First-principles data

B3LYP-D4/C-PCM run on second activated complex formed as HF splits the germanium–sulfur bond of GeH2(OH)-SGeH3 (a cluster mimicking GeS2) in aqueous solution, 3 further explicit waters, etchant at 1 mol/L, associative path; at this point: Ge-S breaks and H transfer finished: Ge-S bond distance (bond to the leaving group) = 3.011 Å, abs(ν_imag) = 990 cm-1